Computed values

## Fe7Pt [No. 65], +1% (010) biaxial strain
PBEsol results
a: 2.881 Å
unit cell dimension b: 4.112 Å
unit-cell parameter c: 16.06 Å
ρ: 10.23 g/cm3
mean nearest-neighbour (NN) spacing: 2.430 Å
shortest Fe–neighbor distance in the first coordination shell: 2.409 Å

## Pd5Bi [No. 67], uniaxially strained by +0.75% along [100]
r²SCAN results
a: 5.775 Å
unit cell dimension b: 7.854 Å
unit-cell parameter c: 8.680 Å
ρ: 12.50 g/cm3
mean nearest-neighbour (NN) spacing: 2.803 Å
shortest Pd–neighbor distance in the first coordination shell: 2.784 Å